Simulation summary

Compound  Symmetry  experiment  Functional  Theoretical bandgap energy [eV]
HfSrO₃  Cmcm  HfSrO3 (cubic perovskite, Pm-3m): band gap = 6.1 eV  optPBE-vdW  4.0